crystal & case & functional & remark & result \\
\hline
Si$_{40}$C$_{44}$H$_{60}$ model of a-SiC:H at 42 at% H & reaction Si-C + H2S → Si-SH + H-C of one molecule with one Si-C bond, single typical site, bond length 1.9 Å, first shell of target Si: 4 C, of leaving C: 2 H and 2 Si, angles to the bond at C: 106°, 108°, 109° & r2SCAN+rVV10 & the glass is a bond-switching model & ΔZPE of the pre-reaction complex (vs. free molecule + bare glass) 0.11 eV; ZPE correction to ΔE$_{rxn}$ (relative to the separated gas molecule and glass) 0.22 eV \\
amorphous SiO$_{2}$ with one OH group per six Si atoms (Si$_{36}$O$_{75}$H$_{6}$ model) & reaction Si-O + HBr → Si-Br + H-O of one molecule with one Si-O bond, attack on Si bonded to 4 O, cleaving one typical 1.61 Å bond to O that bridges 2 Si at 156° & r2SCAN+rVV10 & the glass is a bond-switching model & ΔZPE of the pre-reaction complex (vs. free molecule + bare glass) 0.05 eV; zero-point vibrational energy (ZPVE) correction to the saddle-point energy relative to the free molecule and the gas-free glass 0.08 eV; ZPE correction to ΔE$_{rxn}$ (relative to the separated gas molecule and glass) 0.13 eV \\
borophosphosilicate glass (Si$_{28}$B$_{6}$P$_{4}$O$_{75}$, B:P:Si = 3:2:14) & reaction P-O + CH3OH → P-OCH3 + H-O of one molecule with one P-O bond, at a representative 1.59 Å P–O bond, attacked P coordinated by 4 O, leaving O by 1 P and 1 Si, P–O–Si angle 129° & r2SCAN+rVV10 & the glass is a bond-switching model & ΔZPE of the pre-reaction complex (vs. free molecule + bare glass) 0.10 eV; ZPE correction to ΔE$_{rxn}$ (relative to the separated gas molecule and glass) 0.08 eV \\
silicon-rich hydrogenated amorphous silicon nitride (SiN:H) with 13% H (modelled as Si52N56H16) & reaction Si-N + HCl → Si-Cl + H-N of one molecule with one Si-N bond, at one 1.78 Å bond picked for a low transition state, with the attacked Si bonded to 3 N and 1 Si, and the leaving N to 3 Si at angles of 103° and 113° to the bond & r2SCAN+rVV10 & the glass is a bond-switching model & ΔZPE of the pre-reaction complex (vs. free molecule + bare glass) 0.05 eV \\
ZnSnO$_{3}$ (amorphous) & reaction Sn-O + H2O → Sn-OH + H-O of one molecule with one Sn-O bond, one reaction site chosen for a low transition state: 2.15 Å bond, attacked Sn 6-fold coordinated by O, leaving O linked to 2 Sn and 1 Zn, making angles of 102° and 103° with the bond & r2SCAN+rVV10 & a learned potential made the glass; other bonds change too & ΔZPE of the pre-reaction complex (vs. free molecule + bare glass) 0.08 eV \\
amorphous sp²-bonded BN & reaction B-N + HBr → B-Br + H-N of one molecule with one B-N bond, at one 1.48 Å bond picked as typical, with the attacked B bonded to 3 N, and the leaving N to 3 B at angles of 105° and 108° to the bond & r2SCAN+rVV10 & the glass is a bond-switching model & ΔZPE of the pre-reaction complex (vs. free molecule + bare glass) 0.06 eV; ZPE correction to ΔE$_{rxn}$ (relative to the separated gas molecule and glass) 0.15 eV \\
amorphous SiBCN with 8% H (modelled as Si28B24N54C8H10) & reaction B-N + HBr → B-Br + H-N of one molecule with one B-N bond, at one 1.43 Å bond picked as typical, with the attacked B bonded to 2 N and 1 C, and the leaving N to 2 B and 1 Si at angles of 107° and 120° to the bond & r2SCAN+rVV10 & the glass is a bond-switching model; this glass's gap and easiest reactions may be those of defects & ΔZPE of the pre-reaction complex (vs. free molecule + bare glass) 0.04 eV \\
amorphous GeO2 & reaction Ge-O + HBr → Ge-Br + H-O of one molecule with one Ge-O bond, at one 1.75 Å bond picked for a low transition state, with the attacked Ge bonded to 4 O, and the leaving O to 2 Ge at an angle of 127° to the bond & r2SCAN+rVV10 & a learned potential made the glass & ΔZPE of the pre-reaction complex (vs. free molecule + bare glass) 0.04 eV; ZPE correction to ΔE$_{rxn}$ (relative to the separated gas molecule and glass) 0.15 eV \\
amorphous Si$_{44}$O$_{66}$ cell representing SiOₓ at x = 1.5 & reaction Si-O + HCl → Si-Cl + H-O of one molecule with one Si-O bond, for a single 1.66 Å bond selected for its low transition-state energy, attacked Si coordinated by 2 O and 2 Si, leaving O by 2 Si, Si–O–Si angle 145° & r2SCAN+rVV10 & the glass is a bond-switching model & ΔZPE of the pre-reaction complex (vs. free molecule + bare glass) 0.05 eV; ZPE correction to ΔE$_{rxn}$ (relative to the separated gas molecule and glass) 0.13 eV \\
Al$_{3}$O$_{3}$N (amorphous) & reaction Al-N + H2 → Al-H + H-N of one molecule with one Al-N bond, at a representative 1.89 Å Al–N bond, with the attacked Al coordinated by 1 O and 3 N, and the leaving N by 4 Al at 82°, 88° and 114° to that bond & r2SCAN+rVV10 & a learned potential made the glass & ΔZPE of the pre-reaction complex (vs. free molecule + bare glass) 0.24 eV \\
amorphous SiOₓ with x = 1.75 (modelled as Si40O70) & reaction Si-O + H2 → Si-H + H-O of one molecule with one Si-O bond, at one 1.63 Å bond picked as typical, with the attacked Si bonded to 3 O and 1 Si, and the leaving O to 2 Si at an angle of 144° to the bond & r2SCAN+rVV10 & the glass is a bond-switching model & ΔZPE of the pre-reaction complex (vs. free molecule + bare glass) 0.04 eV; zero-point vibrational energy (ZPVE) correction to the saddle-point energy relative to the free molecule and the gas-free glass 0.14 eV; ZPE correction to ΔE$_{rxn}$ (relative to the separated gas molecule and glass) 0.24 eV \\
Hf$_{2}$Si$_{2}$O$_{5}$N$_{2}$ (amorphous) & reaction Si-O + HCl → Si-Cl + H-O of one molecule with one Si-O bond, at one 1.6 Å bond picked for a low transition state and for a low product, with the attacked Si bonded to 3 O and 1 N, and the leaving O to 1 Si and 1 Hf at an angle of 137° to the bond & r2SCAN+rVV10 & a learned potential made the glass & ΔZPE of the pre-reaction complex (vs. free molecule + bare glass) 0.07 eV \\